Calculated properties

Crystal & Case & Functional & Remark & Electron injection barrier at the electrode from which the polarization points away [eV] & Φ$_{n}$ (P pointing toward the interface) [eV] & Hole injection barrier at the electrode from which the polarization points away [eV] & Hole barrier Φ$_{h}$ at the interface with positive bound polarization charge [eV] \\
\hline
RuO$_{2}$/o-Hf$_{0.5}$Zr$_{0.5}$O$_{2}$/RuO$_{2}$ stack in short circuit ((001)-oriented Pca2_1 film, O-terminated (100) electrodes) & 8 cation planes thick, ordered alloy, rutile RuO2 strained to fit the film, abrupt single-domain model, polarization counted from cubic fluorite, with 1/2 O added and 1/2 H added for each outermost cation at its top interface, polarized away from the top interface & HSE06 band edges on the r2SCAN+rVV10 line-up & this method missed its lab check; sensitive to spin; the film became distorted at an interface & 4.28 & 2.62 & 1.48 & 3.15 \\
short-circuited Ru(0001)/HfO$_{2}$(111)/Ru(0001) capacitor with a polar Pca2_1 film & 6 cation planes thick, hcp Ru strained to fit the film, abrupt single-domain model, polarization counted from cubic fluorite, with 1 O removed for each outermost cation at its top interface, polarized toward the top interface & PBEsol with a finer k-mesh on r2SCAN+rVV10 geometries & the same calculation in HSE06 missed its lab check & 1.69 & 1.39 & 2.63 & 2.94 \\
wurtzite Al$_{0.67}$Sc$_{0.33}$N(0001) capacitor with short-circuited W(110) electrodes & 8 cation planes thick, ordered alloy with zigzag chains of the rarer cation, bcc W strained to fit the film, abrupt single-domain model, with 1/3 N removed for each outermost cation at its top interface, polarized away from the top interface & HSE06 band edges on the r2SCAN+rVV10 line-up & this method missed its lab check & 1.30 & 1.82 & 2.94 & 2.42 \\
MFM capacitor of tetragonal (P4mm) PbZr$_{0.5}$Ti$_{0.5}$O$_{3}$ (001) with its TiN(001) top and bottom electrodes shorted & 17 cation planes thick, ending in PbO, ordered alloy, rock-salt TiN strained to fit the film, abrupt single-domain model & TASK on r2SCAN+rVV10 geometries & the same calculation in HSE06 missed its lab check; the electrode is strained by up to 5.5%; sensitive to spin; a band edge is near the Fermi level in r2SCAN+rVV10, so carriers may spill into the film; electrons in the film probably pin an interface's barrier & 0.01 & 0.81 & 3.39 & 2.59 \\
tetragonal P4mm PbTiO$_{3}$ (001) grown on a SrO-terminated SrRuO$_{3}$(001) bottom electrode and capped with an Au(001) top electrode, in short circuit & 17 cation planes thick, ending in TiO2, cubic perovskite SrRuO3 and fcc Au strained to fit the film, abrupt single-domain model, polarized away from the top interface, reached by spontaneous reversal from the opposite polarity & RPBE on r2SCAN+rVV10 geometries & the same calculation in HSE06 missed its lab check; the top electrode is strained by up to 5.7%; sensitive to the k-mesh; carriers spilled into the film in r2SCAN+rVV10, so barriers and fields reflect a pinned band edge, not the interface & 0.82 & -0.29 & 0.88 & 1.99 \\
wurtzite Al$_{0.86}$B$_{0.14}$N(0001) capacitor with short-circuited Al(111) electrodes & 8 cation planes thick, ordered alloy with zigzag chains of the rarer cation, fcc Al strained to fit the film, abrupt single-domain model & PBEsol with a finer k-mesh on r2SCAN+rVV10 geometries & the same calculation in HSE06 missed its lab check; the electrode is strained by up to 5.2%; an electrode reconstructed & 2.23 & 2.26 & 2.24 & 2.20 \\
TiN/o-HfO$_{2}$/TiN stack in short circuit ((001)-oriented Pca2_1 film, Ti-terminated (111) electrodes) & 8 cation planes thick, rock-salt TiN strained to fit the film, abrupt single-domain model, polarization counted from cubic fluorite, with 1/2 F added for each outermost cation at its top interface, polarized toward the top interface & spin-polarized r2SCAN+rVV10 on geometries relaxed without spin & the same calculation in HSE06 missed its lab check & 1.03 & 0.76 & 3.93 & 4.19 \\
short-circuited Mo(110)/Hf$_{0.5}$Zr$_{0.5}$O$_{2}$(001)/Mo(110) capacitor with a polar Pca2_1 film & 8 cation planes thick, ordered alloy, bcc Mo strained to fit the film, abrupt single-domain model, polarization counted from cubic fluorite, with V in place of all the outermost cations and 1/2 O added for each outermost cation at its top interface, polarized toward the top interface & spin-polarized r2SCAN+rVV10 on geometries relaxed without spin & the same calculation in HSE06 missed its lab check; sensitive to spin & 1.69 & 2.74 & 2.93 & 1.89 \\
short-circuited TiN(111)/Al$_{0.67}$Sc$_{0.33}$N(0001)/TiN(111) capacitor with a wurtzite film and Ti-terminated electrodes & 8 cation planes thick, ordered alloy with zigzag chains of the rarer cation, rock-salt TiN strained to fit the film, single domain, with Ga in place of all the outermost cations at its top interface, polarized toward the top interface & RPBE on r2SCAN+rVV10 geometries & the same calculation in HSE06 missed its lab check; the electrode is strained by up to 5.6%; an interface reacted & 0.43 & 0.52 & 2.46 & 2.36 \\
wurtzite ZnO(0001) capacitor with short-circuited W(110) electrodes & 8 cation planes thick, bcc W strained to fit the film, single domain & RPBE on r2SCAN+rVV10 geometries & the same calculation in HSE06 missed its lab check; an interface reacted; sensitive to the k-mesh; a band edge is near the Fermi level in r2SCAN+rVV10, so carriers may spill into the film & -0.85 & -0.69 & 1.76 & 1.60 \\
TiN/o-Hf$_{0.5}$Zr$_{0.5}$O$_{2}$/TiN stack in short circuit ((001)-oriented Pca2_1 film, Ti-terminated (111) electrodes) & 8 cation planes thick, ordered alloy, rock-salt TiN strained to fit the film, single domain, polarization counted from cubic fluorite, with Ga in place of all the outermost cations and 1/2 O removed for each outermost cation at its top interface, polarized toward the top interface & HSE06 band edges on the r2SCAN+rVV10 line-up & this method missed its lab check; an interface reacted & 1.43 & 2.02 & 4.35 & 3.75 \\
a shorted capacitor of polar (Pca21) Hf0.5Zr0.5O2 (001) on Ti-ended TiN(111) and under Pd(111) & 8 cation planes thick, ordered alloy, rock-salt TiN and fcc Pd strained to fit the film, abrupt single-domain model, polarization counted from cubic fluorite, polarized toward the top interface & PBEsol on r2SCAN+rVV10 geometries & the same calculation in HSE06 missed its lab check; the top electrode is strained by up to 5.4% & 1.00 & 3.07 & 3.12 & 1.05 \\
short-circuited Ru(0001)/Hf$_{0.5}$Zr$_{0.5}$O$_{2}$(111)/Ru(0001) capacitor with a polar Pca2_1 film & 6 cation planes thick, ordered alloy, hcp Ru strained to fit the film, abrupt single-domain model, polarization counted from cubic fluorite, with Nb in place of the metal of the electrode's first plane at its top interface, polarized toward the top interface & TASK on r2SCAN+rVV10 geometries & the same calculation in HSE06 missed its lab check; the film became distorted at an interface & 2.12 & 1.49 & 3.20 & 3.83 \\
short-circuited ZrN(111)/Ga$_{0.67}$Sc$_{0.33}$N(0001)/ZrN(111) capacitor with a wurtzite film and Zr-terminated electrodes & 8 cation planes thick, ordered alloy with zigzag chains of the rarer cation, rock-salt ZrN strained to fit the film, single domain & r2SCAN+rVV10 & the same calculation in HSE06 missed its lab check; an interface reacted; carriers spilled into the film in r2SCAN+rVV10, so barriers and fields reflect a pinned band edge, not the interface & -0.05 & 1.33 & 3.52 & 2.13 \\
metal-ferroelectric-metal stack of (001)-oriented P4mm KNbO$_{3}$ and V(001) electrodes at zero bias & 16 cation planes thick, ending in NbO2 below and KO above, bcc V strained to fit the film, abrupt single-domain model, polarized away from the top interface & RPBE on r2SCAN+rVV10 geometries & the same calculation in HSE06 missed its lab check; the electrode is strained by up to 5.8%; sensitive to the k-mesh; carriers spilled into the film in r2SCAN+rVV10, so barriers and fields reflect a pinned band edge, not the interface & -0.39 & -0.25 & 2.04 & 1.89 \\
TiN/o-ZrO$_{2}$/TiN stack in short circuit ((001)-oriented Pca2_1 film, Ti-terminated (111) electrodes) & 8 cation planes thick, rock-salt TiN strained to fit the film, abrupt single-domain model, polarization counted from cubic fluorite, with 1 O added for each outermost cation at its top interface, polarized away from the top interface & r2SCAN+rVV10 & the same calculation in HSE06 missed its lab check & 1.31 & 0.56 & 3.12 & 3.87 \\